Computed values

formula & space group & method & result \\
\hline
Cu3 Y2 Zn1 & Cm, No. 8 & r2SCAN & unscreened Drude plasma energy 4.02 eV; lowest principal unscreened plasma frequency 3.25 eV; lowest volume plasmon energy E$_p$ 12.83 eV; plasmonic quality factor −ε$_1$/ε$_2$ at 633 nm 0.81; α$_s$ (opaque sample) 33 %; daylight transmittance of a 10 nm film 37 % \\
Al2 Mg1 Sc4 Zn1 & R$\bar{3}$m, No. 166 & r2SCAN & unscreened Drude plasma energy 3.02 eV; lowest principal unscreened plasma frequency 2.92 eV; lowest volume plasmon energy E$_p$ 13.60 eV; plasmonic quality factor −ε$_1$/ε$_2$ at 633 nm 0.09; α$_s$ (opaque sample) 45 %; daylight transmittance of a 10 nm film 22 % \\
Nb1 W3 & P4/mmm, No. 123 & r2SCAN & unscreened Drude plasma energy 7.15 eV; lowest volume plasmon energy E$_p$ 15.21 eV; plasmonic quality factor −ε$_1$/ε$_2$ at 633 nm 0.14; α$_s$ (opaque sample) 36 %; daylight transmittance of a 10 nm film 19 %; hyperbolic window width 0.00 eV \\
Ag4 Ga3 La2 Zn1 & P$\bar{4}$m2, No. 115 & r2SCAN & unscreened Drude plasma energy 4.28 eV; lowest principal unscreened plasma frequency 3.64 eV; lowest volume plasmon energy E$_p$ 11.62 eV; plasmonic quality factor −ε$_1$/ε$_2$ at 633 nm 0.57; α$_s$ (opaque sample) 35 %; daylight transmittance of a 10 nm film 34 % \\